Relaxed structures from a DFT study of interstitial Li at the C core of the Frank partial of vacancy type in SiC (P63mc)

They can include metastable forms and reference structures, such as a clean host or a free molecule. Learned potentials proposed many of the starting structures, and made any amorphous part.

The defect in the dipole's cell (C360LiSi360, charge +3), relaxed in r2SCAN:
721
Lattice="15.9459 -19.0004 0.0069 16.0182 19.0004 0.1043 0 0 12.3107" pbc="T T T"
Si 17.693 -13.534 0.035
C 17.713 -11.622 0.042
Si 16 -5.937 0.042
Si 12.597 -3.37 0.037
Si 3.483 0.361 0.023
C 3.553 2.276 0.033
Si 21.26 -10.862 0.065
C 21.258 -8.982 0.06
Si 19.477 -8.425 0.051
Si 24.802 -8.039 0.065
C 19.492 -6.54 0.059
Si 21.244 -5.863 0.067
C 16.055 -4.066 0.064
C 21.265 -3.997 0.08
Si 17.814 -3.441 0.081
C 17.893 -1.567 0.114
C 12.741 -1.539 0.096
Li 5.766 -0.862 0.112
Si 11.044 -0.913 0.105
Si 16.156 -0.942 0.107
Si 21.36 -0.915 0.13
C 11.046 0.884 0.137
C 16.128 0.924 0.133
Si 14.392 1.542 0.124
C 8.958 2.842 0.109
Si 5.352 2.989 0.078
C 14.285 3.401 0.11
C 19.486 3.42 0.128
Si 10.726 3.739 0.107
Si 21.241 3.99 0.129
Si 16.028 4.055 0.113
C 5.353 4.923 0.067
C 10.679 5.594 0.093
Si 7.103 5.765 0.081
C 21.27 5.848 0.095
C 16.004 5.928 0.099
Si 12.455 6.372 0.094
Si 17.767 6.572 0.097
C 7.124 7.664 0.071
C 12.467 8.25 0.082
Si 10.662 8.683 0.077
Si 15.993 9.079 0.08
C 10.667 10.566 0.063
Si 9.243 1.002 0.192
Si 19.538 1.552 0.184
C 21.279 0.913 0.276
C 8.072 -3.42 1.307
C 25.267 0.456 1.349
Si 8.017 -5.297 1.42
C 16.759 -16.74 1.538
C 13.225 -14.042 1.523
Si 15.02 -13.484 1.546
C 9.729 -11.114 1.513
Si 13.285 -10.833 1.539
C 13.277 -8.945 1.543
C 7.953 -8.408 1.485
Si 11.529 -8.176 1.519
C 11.55 -6.297 1.517
C 6.191 -5.681 1.48
Si 9.883 -3.088 1.518
C 2.627 -2.893 1.486
Si 4.437 -2.324 1.52
Si 24.219 -1.094 1.535
Si 0.745 0.338 1.511
Si 27.188 0.53 1.498
C 18.599 -14.173 1.579
Si 20.377 -13.463 1.601
C 15.04 -11.57 1.558
C 20.393 -11.554 1.6
Si 18.599 -10.975 1.585
C 18.602 -9.084 1.585
C 23.93 -8.742 1.604
Si 16.835 -8.454 1.572
Si 22.123 -8.297 1.601
C 16.859 -6.568 1.581
C 22.127 -6.431 1.604
Si 13.366 -5.855 1.554
Si 18.622 -5.935 1.598
Si 23.871 -5.711 1.598
C 18.663 -4.064 1.617
C 13.434 -4.005 1.579
C 23.853 -3.888 1.593
Si 15.213 -3.43 1.604
Si 20.408 -3.406 1.625
Si 25.501 -2.982 1.592
C 29.112 -2.93 1.58
C 15.307 -1.564 1.641
Si 13.586 -0.935 1.639
C 4.43 -0.317 1.573
C 30.873 -0.302 1.586
C 6.293 2.411 1.632
C 27.357 2.514 1.582
Si 2.625 2.913 1.566
Si 29.177 3.027 1.608
Si 8.017 3.327 1.644
C 11.665 3.301 1.648
Si 23.868 3.794 1.575
Si 13.405 3.983 1.647
C 8.019 5.223 1.625
C 23.927 5.638 1.587
C 13.364 5.833 1.635
C 18.635 5.931 1.64
Si 25.748 5.992 1.606
Si 9.772 6.099 1.629
Si 15.122 6.535 1.635
Si 20.41 6.507 1.632
C 9.797 7.98 1.618
Si 7.983 8.382 1.609
C 15.122 8.422 1.622
C 20.417 8.39 1.614
Si 23.994 8.705 1.6
Si 13.33 8.941 1.618
Si 18.657 9.079 1.617
C 13.322 10.844 1.604
C 18.65 10.983 1.605
Si 11.515 11.3 1.6
Si 22.213 11.401 1.598
Si 16.865 11.634 1.604
C 11.501 13.223 1.591
C 16.852 13.56 1.593
Si 13.226 14.092 1.587
Si 18.649 14.172 1.594
Si 14.971 16.759 1.583
C 20.503 -1.545 1.662
C 10.037 -1.246 1.651
Si 18.743 -0.938 1.659
C 8.827 -0.221 1.706
C 13.568 0.91 1.663
C 18.699 0.925 1.711
Si 11.831 1.487 1.672
Si 16.96 1.561 1.677
C 16.89 3.436 1.655
C 22.084 3.357 1.674
Si 18.636 4.056 1.662
C 7.479 -0.738 1.893
Si 22.161 1.515 1.853
Si 6.122 0.531 2.096
Si 7.245 -2.569 2.76
Si 24.483 1.268 2.832
C 14.027 -16.691 3.044
Si 8.864 -7.887 3.023
C 8.867 -5.997 2.984
Si 5.341 -4.954 3.022
C 5.386 -2.981 3.001
Si 15.852 -16.086 3.074
C 15.901 -14.165 3.088
Si 17.694 -13.534 3.114
Si 12.375 -13.305 3.061
C 17.714 -11.622 3.12
C 12.382 -11.396 3.074
Si 15.938 -10.966 3.101
Si 21.259 -10.863 3.143
Si 10.638 -10.589 3.055
C 15.944 -9.075 3.105
C 21.258 -8.982 3.137
C 10.613 -8.702 3.054
Si 14.189 -8.379 3.087
Si 19.477 -8.425 3.128
Si 24.802 -8.039 3.142
C 14.218 -6.503 3.095
C 19.492 -6.54 3.136
C 24.806 -6.167 3.137
Si 16 -5.936 3.12
Si 21.244 -5.863 3.144
Si 10.696 -5.618 3.051
Si 26.522 -5.27 3.136
C 16.055 -4.066 3.142
C 10.759 -3.754 3.068
Si 12.594 -3.369 3.116
Si 22.997 -3.319 3.13
C 26.493 -3.322 3.13
Si 28.166 -2.324 3.114
C 23.163 -1.423 3.103
C 1.664 -0.313 3.052
C 28.058 -0.271 3.063
Si 3.462 0.332 3.103
Si 29.947 0.36 3.117
C 3.55 2.272 3.109
C 24.688 3.086 3.096
Si 26.538 3.317 3.126
C 5.347 4.947 3.144
C 26.593 5.236 3.145
Si 23.069 6.321 3.135
C 7.125 7.667 3.149
C 23.075 8.192 3.138
Si 21.323 8.95 3.149
C 10.667 10.566 3.141
C 21.312 10.844 3.14
C 15.979 10.984 3.145
Si 14.18 11.554 3.141
Si 19.549 11.588 3.143
C 14.154 13.497 3.129
C 19.549 13.518 3.132
Si 15.936 14.189 3.131
C 15.902 16.12 3.124
Si 17.716 16.758 3.138
C 21.265 -3.997 3.158
Si 17.814 -3.44 3.158
C 17.893 -1.567 3.191
C 12.739 -1.539 3.177
Si 11.041 -0.917 3.185
Si 16.156 -0.941 3.184
Si 21.36 -0.915 3.208
C 11.037 0.88 3.215
C 16.129 0.924 3.211
Si 14.393 1.542 3.201
C 8.957 2.838 3.185
Si 5.338 3.039 3.158
C 14.286 3.401 3.187
C 19.486 3.42 3.205
Si 10.727 3.738 3.184
Si 21.241 3.989 3.207
Si 16.028 4.055 3.191
C 10.678 5.594 3.171
Si 7.105 5.77 3.159
C 21.27 5.848 3.173
C 16.004 5.928 3.176
Si 12.455 6.371 3.171
Si 17.767 6.572 3.175
C 12.467 8.25 3.16
C 17.768 8.466 3.159
Si 10.661 8.682 3.155
Si 15.993 9.079 3.158
Si 9.235 0.994 3.26
Si 19.538 1.552 3.262
C 21.279 0.913 3.354
C 8.051 -3.376 4.385
C 25.268 0.456 4.426
Si 8.006 -5.274 4.495
Si 6.101 0.473 4.476
C 16.759 -16.741 4.617
C 13.224 -14.042 4.601
Si 15.02 -13.484 4.624
C 15.04 -11.57 4.635
C 9.729 -11.114 4.591
Si 13.285 -10.833 4.617
C 13.277 -8.945 4.62
Si 16.835 -8.454 4.65
C 7.952 -8.407 4.563
Si 11.529 -8.175 4.597
C 11.549 -6.296 4.594
Si 13.366 -5.855 4.631
C 6.189 -5.68 4.558
Si 9.87 -3.078 4.596
C 2.639 -2.888 4.559
Si 4.466 -2.282 4.562
Si 24.219 -1.094 4.612
C 4.381 -0.329 4.642
Si 0.752 0.337 4.595
Si 27.188 0.529 4.576
Si 2.626 2.909 4.646
C 18.599 -14.175 4.657
Si 20.376 -13.462 4.687
C 20.392 -11.553 4.681
Si 18.598 -10.975 4.663
C 18.602 -9.083 4.663
C 23.93 -8.742 4.682
Si 22.123 -8.296 4.678
C 16.859 -6.568 4.659
C 22.127 -6.431 4.682
Si 18.622 -5.935 4.676
Si 23.871 -5.711 4.676
C 18.663 -4.063 4.694
C 13.434 -4.005 4.656
C 23.853 -3.888 4.671
Si 15.213 -3.43 4.681
Si 20.408 -3.406 4.703
Si 25.501 -2.982 4.67
C 29.112 -2.93 4.658
C 15.309 -1.564 4.718
C 20.503 -1.545 4.74
C 10.023 -1.238 4.737
Si 13.589 -0.935 4.716
Si 18.743 -0.938 4.736
C 30.876 -0.302 4.667
C 13.568 0.91 4.739
Si 11.83 1.486 4.747
C 6.278 2.423 4.709
C 27.357 2.514 4.659
Si 29.176 3.027 4.686
Si 8.009 3.323 4.718
C 11.666 3.3 4.725
C 16.89 3.436 4.733
Si 23.868 3.794 4.653
Si 13.405 3.982 4.724
Si 18.636 4.056 4.739
C 8.018 5.221 4.702
C 23.927 5.638 4.664
C 13.364 5.833 4.712
C 18.635 5.931 4.717
Si 25.748 5.992 4.683
Si 9.771 6.098 4.707
Si 15.122 6.535 4.713
Si 20.41 6.507 4.709
C 9.797 7.98 4.696
Si 7.982 8.383 4.687
C 15.122 8.422 4.699
C 20.417 8.39 4.692
Si 23.993 8.705 4.677
Si 13.33 8.941 4.696
Si 18.657 9.079 4.695
C 13.322 10.844 4.682
C 18.649 10.982 4.683
Si 11.515 11.3 4.678
Si 22.213 11.403 4.677
Si 16.865 11.636 4.682
C 11.501 13.223 4.669
C 16.853 13.562 4.671
Si 13.226 14.092 4.665
Si 18.652 14.18 4.671
Si 14.971 16.759 4.663
C 8.804 -0.214 4.812
C 18.699 0.925 4.789
Si 16.96 1.561 4.754
C 22.084 3.357 4.751
Si 22.161 1.515 4.931
C 7.455 -0.701 5.118
Si 7.233 -2.542 5.867
Si 24.483 1.268 5.909
C 14.027 -16.69 6.122
Si 12.374 -13.305 6.139
Si 10.638 -10.588 6.132
C 10.611 -8.7 6.131
Si 8.862 -7.883 6.098
C 8.864 -5.989 6.056
Si 10.694 -5.616 6.126
Si 5.339 -4.943 6.095
C 10.758 -3.753 6.141
C 5.384 -2.969 6.072
C 1.686 -0.308 6.139
C 28.057 -0.271 6.141
Si 15.851 -16.085 6.151
C 15.9 -14.165 6.166
Si 17.693 -13.535 6.191
C 17.713 -11.622 6.197
C 12.382 -11.395 6.151
Si 15.938 -10.966 6.179
Si 21.26 -10.861 6.22
C 15.944 -9.074 6.183
C 21.259 -8.981 6.215
Si 14.189 -8.378 6.165
Si 19.477 -8.424 6.206
Si 24.802 -8.039 6.22
C 14.218 -6.503 6.172
C 19.492 -6.54 6.214
C 24.806 -6.167 6.215
Si 16 -5.936 6.197
Si 21.244 -5.863 6.222
Si 26.522 -5.27 6.214
C 16.055 -4.066 6.219
C 21.265 -3.997 6.236
Si 12.593 -3.369 6.192
Si 17.814 -3.44 6.236
Si 22.997 -3.319 6.208
C 26.493 -3.322 6.208
Si 28.165 -2.323 6.191
C 23.163 -1.423 6.18
Si 3.507 0.338 6.178
Si 29.946 0.36 6.195
C 3.554 2.27 6.189
Si 5.344 2.999 6.231
C 24.688 3.086 6.174
Si 26.538 3.317 6.204
C 5.351 4.931 6.224
C 26.593 5.236 6.222
C 10.678 5.594 6.248
Si 7.102 5.765 6.236
Si 23.069 6.321 6.212
Si 12.455 6.372 6.249
C 7.124 7.665 6.226
C 23.074 8.192 6.215
C 12.467 8.25 6.237
C 17.768 8.466 6.237
Si 10.661 8.682 6.232
Si 21.322 8.951 6.227
Si 15.993 9.08 6.236
C 10.667 10.566 6.219
C 21.312 10.844 6.217
C 15.98 10.985 6.223
Si 14.181 11.555 6.219
Si 19.55 11.591 6.219
C 14.155 13.498 6.206
C 19.55 13.521 6.209
Si 15.939 14.192 6.208
C 15.909 16.123 6.202
Si 17.73 16.763 6.21
C 17.893 -1.567 6.269
C 12.742 -1.539 6.252
Si 11.048 -0.914 6.259
Si 16.155 -0.941 6.262
Si 21.36 -0.915 6.286
C 11.041 0.882 6.292
C 16.127 0.924 6.288
Si 9.242 1.004 6.341
Si 14.391 1.542 6.278
Si 19.538 1.552 6.34
C 8.957 2.84 6.263
C 14.286 3.401 6.265
C 19.486 3.42 6.283
Si 10.728 3.739 6.261
Si 21.241 3.99 6.285
Si 16.028 4.055 6.268
C 21.27 5.848 6.251
C 16.004 5.928 6.254
Si 17.767 6.572 6.253
C 21.279 0.913 6.431
C 8.056 -3.38 7.472
C 25.267 0.456 7.504
C 7.952 -8.407 7.638
C 6.19 -5.678 7.633
Si 8.008 -5.275 7.573
C 2.648 -2.883 7.638
Si 4.481 -2.281 7.629
C 16.759 -16.74 7.694
C 18.599 -14.175 7.734
C 13.224 -14.042 7.679
Si 15.02 -13.484 7.702
C 15.04 -11.57 7.713
C 9.729 -11.113 7.668
Si 18.598 -10.974 7.74
Si 13.285 -10.833 7.694
C 18.602 -9.083 7.741
C 13.277 -8.945 7.698
Si 16.835 -8.454 7.727
Si 11.529 -8.175 7.673
C 16.859 -6.568 7.736
C 11.55 -6.296 7.67
Si 13.366 -5.855 7.708
C 13.434 -4.005 7.732
C 23.853 -3.888 7.749
Si 9.878 -3.086 7.674
Si 25.501 -2.982 7.748
C 29.112 -2.93 7.735
Si 24.218 -1.094 7.69
C 4.43 -0.322 7.724
C 30.875 -0.302 7.743
Si 0.75 0.338 7.664
Si 27.188 0.53 7.653
C 27.357 2.514 7.737
Si 2.626 2.909 7.717
Si 23.868 3.794 7.731
C 23.927 5.638 7.742
C 11.501 13.223 7.746
C 16.856 13.564 7.749
Si 13.226 14.093 7.742
Si 18.656 14.184 7.747
Si 14.972 16.759 7.738
Si 20.375 -13.46 7.756
C 20.392 -11.552 7.756
C 23.93 -8.742 7.759
Si 22.123 -8.297 7.756
C 22.127 -6.431 7.76
Si 18.622 -5.935 7.753
Si 23.871 -5.711 7.754
C 18.663 -4.063 7.772
Si 15.214 -3.43 7.758
Si 20.408 -3.406 7.78
C 15.308 -1.564 7.796
C 20.503 -1.545 7.817
C 10.048 -1.247 7.813
Si 13.587 -0.935 7.795
Si 18.743 -0.938 7.814
C 13.566 0.91 7.818
Si 11.829 1.487 7.827
Si 16.961 1.561 7.832
C 6.291 2.405 7.772
Si 29.177 3.027 7.764
Si 8.015 3.325 7.794
C 11.665 3.3 7.803
C 16.89 3.436 7.81
C 22.084 3.357 7.829
Si 13.406 3.983 7.802
Si 18.636 4.056 7.817
C 8.019 5.221 7.78
C 13.364 5.833 7.79
C 18.635 5.931 7.795
Si 25.748 5.992 7.761
Si 9.772 6.099 7.784
Si 15.122 6.535 7.79
Si 20.41 6.507 7.787
C 9.797 7.98 7.773
Si 7.983 8.383 7.764
C 15.122 8.422 7.777
C 20.417 8.39 7.769
Si 23.993 8.706 7.754
Si 13.33 8.941 7.774
Si 18.657 9.08 7.772
C 13.322 10.844 7.76
C 18.65 10.983 7.761
Si 11.515 11.3 7.756
Si 22.213 11.404 7.753
Si 16.867 11.637 7.759
C 8.842 -0.245 7.865
C 18.7 0.925 7.866
Si 22.161 1.515 8.009
Si 6.109 0.496 8.125
C 7.527 -0.72 8.157
Si 7.255 -2.563 8.969
Si 24.483 1.269 8.987
C 8.868 -5.997 9.131
C 5.394 -2.971 9.147
C 14.027 -16.69 9.2
Si 15.852 -16.085 9.228
C 15.901 -14.165 9.243
Si 12.374 -13.305 9.216
C 12.382 -11.396 9.229
Si 10.638 -10.589 9.21
C 10.613 -8.702 9.208
Si 14.189 -8.379 9.242
Si 8.864 -7.888 9.173
C 14.218 -6.503 9.249
Si 10.697 -5.62 9.204
Si 5.343 -4.949 9.171
C 10.764 -3.756 9.22
C 1.67 -0.311 9.211
C 28.058 -0.271 9.219
Si 17.694 -13.534 9.268
C 17.713 -11.622 9.275
Si 15.938 -10.966 9.257
Si 21.259 -10.863 9.298
C 15.944 -9.075 9.26
C 21.258 -8.982 9.293
Si 19.477 -8.425 9.284
Si 24.802 -8.039 9.298
C 19.492 -6.54 9.292
C 24.806 -6.167 9.292
Si 16 -5.937 9.274
Si 21.244 -5.863 9.3
Si 26.522 -5.27 9.291
C 16.055 -4.066 9.296
C 21.265 -3.997 9.313
Si 12.597 -3.37 9.27
Si 17.814 -3.44 9.313
Si 22.997 -3.319 9.286
C 26.493 -3.321 9.285
Si 28.166 -2.323 9.269
C 17.893 -1.567 9.346
C 12.742 -1.54 9.333
C 23.163 -1.423 9.258
Si 11.046 -0.919 9.348
Si 16.156 -0.941 9.339
Si 3.47 0.332 9.252
Si 29.948 0.36 9.272
C 3.553 2.271 9.265
C 8.957 2.838 9.339
Si 5.339 3.037 9.301
C 24.688 3.086 9.252
Si 26.538 3.317 9.281
C 14.286 3.401 9.343
Si 10.731 3.74 9.339
Si 16.028 4.055 9.346
C 5.349 4.945 9.295
C 26.593 5.236 9.3
C 10.678 5.595 9.326
Si 7.106 5.77 9.313
C 21.27 5.848 9.328
C 16.005 5.928 9.332
Si 23.069 6.321 9.29
Si 12.456 6.372 9.327
Si 17.767 6.573 9.331
C 7.125 7.666 9.303
C 23.075 8.193 9.292
C 12.467 8.25 9.315
C 17.768 8.466 9.314
Si 10.661 8.683 9.31
Si 21.323 8.951 9.304
Si 15.993 9.08 9.313
C 10.667 10.566 9.296
C 21.313 10.845 9.295
C 15.98 10.985 9.3
Si 14.181 11.555 9.296
Si 19.55 11.59 9.297
C 14.155 13.498 9.284
C 19.552 13.521 9.287
Si 15.938 14.191 9.285
C 15.907 16.122 9.278
Si 17.725 16.759 9.282
Si 21.36 -0.915 9.363
C 11.038 0.879 9.373
C 16.129 0.924 9.365
Si 9.242 1.004 9.448
Si 14.393 1.542 9.355
Si 19.538 1.552 9.418
C 19.486 3.42 9.361
Si 21.241 3.99 9.362
C 21.279 0.913 9.509
C 8.077 -3.414 10.545
Si 6.147 0.504 10.532
C 25.267 0.456 10.582
C 9.729 -11.114 10.746
C 7.952 -8.408 10.716
C 11.551 -6.298 10.748
C 6.192 -5.677 10.713
Si 8.018 -5.296 10.652
C 2.639 -2.888 10.713
Si 4.46 -2.301 10.686
Si 0.75 0.339 10.746
Si 27.188 0.529 10.731
C 16.76 -16.74 10.772
C 18.6 -14.174 10.812
C 13.224 -14.042 10.756
Si 15.02 -13.484 10.779
Si 20.378 -13.466 10.842
C 15.04 -11.57 10.791
C 20.393 -11.556 10.836
Si 18.599 -10.976 10.818
Si 13.285 -10.834 10.772
C 18.603 -9.084 10.818
C 13.277 -8.945 10.775
C 23.93 -8.742 10.837
Si 16.835 -8.454 10.805
Si 22.123 -8.297 10.834
Si 11.53 -8.176 10.751
C 16.859 -6.568 10.814
C 22.127 -6.431 10.837
Si 13.367 -5.856 10.786
Si 18.622 -5.935 10.831
Si 23.871 -5.711 10.831
C 18.663 -4.063 10.85
C 13.436 -4.006 10.811
C 23.853 -3.888 10.826
Si 15.215 -3.431 10.836
Si 9.887 -3.088 10.752
Si 25.501 -2.982 10.826
C 29.113 -2.93 10.813
Si 24.219 -1.094 10.768
C 4.411 -0.32 10.802
C 30.876 -0.302 10.822
C 6.287 2.425 10.848
C 27.357 2.514 10.815
Si 2.626 2.913 10.797
Si 29.176 3.027 10.841
Si 23.868 3.794 10.808
C 23.927 5.638 10.82
Si 25.748 5.992 10.838
Si 7.983 8.382 10.842
C 20.417 8.39 10.847
Si 23.993 8.705 10.831
C 13.322 10.844 10.837
C 18.65 10.984 10.838
Si 11.515 11.3 10.833
Si 22.213 11.402 10.832
Si 16.866 11.636 10.837
C 11.501 13.223 10.824
C 16.855 13.562 10.827
Si 13.226 14.093 10.82
Si 18.653 14.178 10.824
Si 14.972 16.759 10.815
Si 20.408 -3.406 10.858
C 15.31 -1.564 10.873
C 20.503 -1.545 10.895
C 10.02 -1.243 10.89
Si 13.59 -0.935 10.873
Si 18.743 -0.938 10.892
C 13.569 0.91 10.893
C 18.699 0.925 10.944
Si 11.833 1.488 10.908
Si 16.96 1.561 10.909
Si 8.013 3.329 10.875
C 11.666 3.301 10.88
C 16.89 3.436 10.888
C 22.084 3.357 10.907
Si 13.406 3.983 10.88
Si 18.636 4.056 10.895
C 8.02 5.223 10.857
C 13.364 5.833 10.868
C 18.635 5.931 10.873
Si 9.773 6.1 10.863
Si 15.122 6.535 10.868
Si 20.411 6.507 10.864
C 9.797 7.98 10.851
C 15.122 8.422 10.854
Si 13.33 8.941 10.851
Si 18.657 9.08 10.85
C 8.797 -0.217 10.983
Si 22.161 1.515 11.087
C 7.44 -0.731 11.224
Si 7.296 -2.591 12.018
Si 24.483 1.268 12.065
C 8.871 -6.005 12.213
C 5.391 -2.953 12.232
C 14.027 -16.69 12.277
Si 15.851 -16.085 12.306
C 15.901 -14.165 12.321
Si 12.375 -13.305 12.294
C 12.383 -11.396 12.307
Si 15.938 -10.966 12.334
Si 10.639 -10.59 12.288
C 15.944 -9.075 12.338
C 10.614 -8.704 12.286
Si 14.189 -8.379 12.32
Si 8.866 -7.892 12.253
C 14.218 -6.503 12.328
Si 10.698 -5.621 12.282
Si 5.345 -4.949 12.254
C 10.765 -3.758 12.298
Si 28.165 -2.324 12.346
C 23.163 -1.423 12.336
C 1.683 -0.308 12.291
C 28.057 -0.271 12.296
Si 29.945 0.36 12.349
C 24.688 3.086 12.329
C 24.806 -6.167 12.37
Si 26.522 -5.27 12.369
Si 22.997 -3.319 12.363
C 26.493 -3.322 12.363
Si 26.538 3.317 12.359
C 26.593 5.236 12.378
Si 23.069 6.321 12.367
C 23.075 8.193 12.37
C 17.768 8.466 12.392
Si 21.323 8.95 12.382
C 21.312 10.843 12.372
C 15.979 10.984 12.378
Si 14.18 11.554 12.374
Si 19.551 11.59 12.375
C 14.155 13.498 12.361
C 19.553 13.524 12.365
Si 15.938 14.191 12.363
C 15.909 16.123 12.356
Si 17.726 16.762 12.362
